Calculated properties

| Formula | System | Theory | Remark | Stable charge with the Fermi level at the VBM of amorphous Si3N4 [e] | Stable charge with the Fermi level at the CBM of amorphous Si3N4 [e] |
|---|---|---|---|---|---|
| interstitial-type H defect near the boundary of non-crystalline Al2O3 on non-crystalline Si3N4 | 2.3 Å from interface 2 in a-Si3N4, bonded to 1 N for q = +1 and to 1 Si for q = -1 | DFT (r2SCAN) | one site in one model; shallow levels aren't counted | 1 | -1 |
| N_O near the SiO2/Si3N4 interface | at a depth of 0.3 Å in amorphous Si3N4 from interface 2, 2-fold coordinated by Si | hybrid DFT (HSE06) | one site in one model; shallow levels aren't counted | 1 | -1 |